Calculated properties

Formula, Symmetry, Functional, Result, experiment
tetragonal CuGaGeTe₄, I4̄, r2SCAN+rVV10 shifted to the HSE06 gap, index of refraction at 589 nm for light polarized perpendicular to the c-axis 3.93; real part of the refractive index for E ∥ c at 589 nm 3.67, -
monoclinic Ba₂SnS₄, P2₁/c, r2SCAN+rVV10 shifted to the HSE06 gap, 589 nm refractive index along an indicatrix axis inclined at 12° to a 2.35; b-axis refractive index at 589 nm 2.36; refractive index n for 589 nm light polarised at 11° to the c axis 2.39, -
orthorhombic LaCuSnSe₂S, Cmcm, r2SCAN shifted to the HSE06 gap, refractive index at 589 nm for light polarized along a 3.92; b-axis refractive index at 589 nm 3.67; real part of the refractive index for E ∥ c at 589 nm 3.53, -
perovskite calcium hafnium sulfide, -, r2SCAN shifted to the HSE06 gap, refractive index at 589 nm for light polarized along a 3.06; b-axis refractive index at 589 nm 2.99; real part of the refractive index for E ∥ c at 589 nm 2.96, -
monoclinic CsRuV₂O₈, C2/m, r2SCAN shifted to the HSE06 gap, refractive index n for 589 nm light polarised at 25° to the c axis 2.24; 589 nm refractive index along an indicatrix axis inclined at 20° to a 2.31; b-axis refractive index at 589 nm 2.68, -
orthorhombic K₂LiCdCl₅, Cmc2₁, r2SCAN+rVV10 shifted to the HSE06 gap, refractive index at 589 nm for light polarized along a 1.70; b-axis refractive index at 589 nm 1.71; real part of the refractive index for E ∥ c at 589 nm 1.68, -
monoclinic Li₃CoMnO₅, C2/m, r2SCAN+U shifted to the HSE06 gap, 589 nm index of refraction with vibration direction nearly normal to (001) 2.16; b-axis refractive index at 589 nm 2.36; 589 nm refractive index along an indicatrix axis inclined at 8° to a 2.39, -
monoclinic Rb₂CeI₄Cl₂, C2/m, r2SCAN+rVV10 shifted to the HSE06 gap, 589 nm refractive index along an indicatrix axis inclined at 47° to a 2.08; refractive index n for 589 nm light polarised at 38° to the c axis 2.54; b-axis refractive index at 589 nm 2.82, -
orthorhombic Ag(O₂)F, C222₁, r2SCAN shifted to the HSE06 gap, refractive index at 589 nm for light polarized along a 2.15; b-axis refractive index at 589 nm 3.00; real part of the refractive index for E ∥ c at 589 nm 2.29, -
matlockite-type BaClF, P4/nmm, r2SCAN shifted to the HSE06 gap, index of refraction at 589 nm for light polarized perpendicular to the c-axis 1.70; real part of the refractive index for E ∥ c at 589 nm 1.69, "refractive index = 1.64 (at 589 nm, in the basal plane, 298 K), refractive index = 1.633 (at 589 nm, along c, 298 K)"
Rb2PbCeO4, P2/m, r2SCAN shifted to the HSE06 gap, 589 nm index of refraction with vibration direction nearly normal to (001) 2.01; b-axis refractive index at 589 nm 2.14; 589 nm refractive index along an indicatrix axis inclined at 10° to a 2.25, -
monoclinic BiKrF₇, P2₁/c, r2SCAN+rVV10 shifted to the HSE06 gap, refractive index n for 589 nm light polarised at 17° to the c axis 1.54; 589 nm refractive index along an indicatrix axis inclined at 23° to a 1.63; b-axis refractive index at 589 nm 1.82, -
NaLaTi2O6, R3, r2SCAN shifted to the HSE06 gap, index of refraction at 589 nm for light polarized perpendicular to the c-axis 2.34; real part of the refractive index for E ∥ c at 589 nm 2.29, -
monoclinic BiScSe₃, P2₁/m, r2SCAN shifted to the HSE06 gap+SOC, b-axis refractive index at 589 nm 3.58; 589 nm refractive index along an indicatrix axis inclined at 37° to a 3.70; refractive index n for 589 nm light polarised at 47° to the c axis 4.28, -
tetragonal Sr₄CaFe₂O₆S₂, P4̄m2, r2SCAN shifted to the HSE06 gap, index of refraction at 589 nm for light polarized perpendicular to the c-axis 2.13; real part of the refractive index for E ∥ c at 589 nm 2.04, -
orthorhombic AgMnO₂, Cmcm, r2SCAN+U shifted to the HSE06 gap, refractive index at 589 nm for light polarized along a 2.75; b-axis refractive index at 589 nm 2.42; real part of the refractive index for E ∥ c at 589 nm 2.46, -
MnFeV4O12, C2, r2SCAN+U shifted to the HSE06 gap, refractive index n for 589 nm light polarised at 10° to the c axis 2.26; index of refraction at 589 nm approximately perpendicular to the bc-plane 2.48; b-axis refractive index at 589 nm 2.63, -
monoclinic Ca₂NiMnCm₂O₈, Cm, r2SCAN+U shifted to the HSE06 gap, 589 nm refractive index along an indicatrix axis inclined at 4° to a 2.32; b-axis refractive index at 589 nm 2.41; 589 nm index of refraction with vibration direction nearly normal to (001) 2.43, -
KScO2, P63/mmc, r2SCAN shifted to the HSE06 gap, index of refraction at 589 nm for light polarized perpendicular to the c-axis 1.91; real part of the refractive index for E ∥ c at 589 nm 1.82, -
triclinic BaCu₂(AsO₄)₂, P1̄, r2SCAN shifted to the HSE06 gap, index of refraction at 44° to the b-axis for a wavelength of 589 nm 1.71; 589 nm refractive index along an indicatrix axis inclined at 22° to a 1.82; refractive index n for 589 nm light polarised at 11° to the c axis 1.87, -
ε-vanadium oxyphosphate, Cc, r2SCAN shifted to the HSE06 gap, refractive index n for 589 nm light polarised at 25° to the c axis 2.10; 589 nm refractive index along an indicatrix axis inclined at 51° to a 2.16; b-axis refractive index at 589 nm 2.17, -
triclinic CuAm₂(SO₄)₂(TeO₃)₂, P1̄, r2SCAN shifted to the HSE06 gap, index of refraction at 33° to the b-axis for a wavelength of 589 nm 1.79; refractive index n for 589 nm light polarised at 51° to the c axis 1.88; 589 nm refractive index along an indicatrix axis inclined at 26° to a 1.90, -
triclinic C₁₂H₂₀, P1̄, r2SCAN+rVV10 shifted to the HSE06 gap, 589 nm refractive index along an indicatrix axis inclined at 20° to a 1.65; index of refraction at 19° to the b-axis for a wavelength of 589 nm 1.65; refractive index n for 589 nm light polarised at 25° to the c axis 1.80, -
monoclinic C₁₂H₁₅N₃S₂, Cc, r2SCAN+rVV10 shifted to the HSE06 gap, 589 nm refractive index along an indicatrix axis inclined at 53° to a 1.77; b-axis refractive index at 589 nm 1.81; refractive index n for 589 nm light polarised at 35° to the c axis 2.08, -